DFT results

- ScRhGe2 (Pbam): r2SCAN meta-GGA net spin moment 0.00 μB per atom
- spinel O4Sc2Zn: r2SCAN, of the electrons alone, at long wavelengths refractive index n 2.040, birefringence Δn 0.000
- LiSbO2 (C2/c): r2SCAN+rVV10 ΔHf -1.72 eV atom⁻¹
- BaGe3 (P63/mmc): r2SCAN meta-GGA cell volume per atom 26.1 Å3/atom
- rock-salt KBr (Fm-3m): the Bethe-Salpeter equation (on r2SCAN's bands) BSE binding energy of the lowest singlet exciton 0.959 eV, energy of the first bright exciton relative to the lowest singlet exciton 0.000 meV, total oscillator strength of the lowest bright exciton 7.90 per nm³, f_osc (first bright exciton, optimal polarization) 7.9 per nm³, ΔEST 151.1 meV; vs experimental value: exciton binding energy = 0.7 eV (tightly bound (Frenkel) exciton)
- LiAlF4 (P21/c), temperature: 300: r2SCAN meta-GGA r2SCAN-BTE phonon thermal conductivity at 300 K, maximised over all directions 9.61 W/m·K, κ_lat along the lowest-conductivity axis (T = 300 K, r²SCAN) 3.33 W/m·K, lattice thermal conductivity anisotropy κ_max/κ_min at 300 K (r2SCAN) 2.9, r2SCAN-BTE orientationally averaged lattice thermal conductivity at 300 K in the isotopically pure limit 6.38 W/m·K, average frequency-normalised phonon broadening at 300 K at the r2SCAN level 2.8 %, fractional contribution of intermode tunnelling to κph at T = 300 K from the phonon Boltzmann equation in r2SCAN 9 %
- chromium sulfur bromide (Pmmn): r2SCAN+rVV10 electron density-of-states effective mass 3.46 m₀, lightest principal electron mass 0.23 m₀, maximum directional electron effective mass 33.43 m₀, splitting between the lowest and next conduction bands at the conduction band minimum 0.00 eV, hole density-of-states effective mass 0.87 m₀, smallest principal effective mass of holes 0.50 m₀
- Cs2O (Pbcn): r2SCAN+rVV10 net spin moment 0.00 μB per atom
- LiTlSe2 (I-4m2): r2SCAN+rVV10 cell volume per atom 24.8 Å3/atom
- CdMgPt2 (P4/mmm): DFT (PBEsol) intrinsic resistivity at 300 K 3.6 μΩ-cm
- β-silver gallium oxide: HSE06 hybrid DFT theoretical bandgap 1.86 eV; vs experimental value: band gap = 2.1 eV (β)
- BaTl2 (P63/mmc): r2SCAN+rVV10 solar absorption efficiency of a flat surface 39 %, −ε1/ε2 at 633 nm 0.46, optical reflectance for 633 nm light 68 %, visible light transmission (VLT) at 10 nm film thickness 24 %, ΔR between polarizations at 633 nm 12 points, intermediate principal plasma energy normalized to the largest 1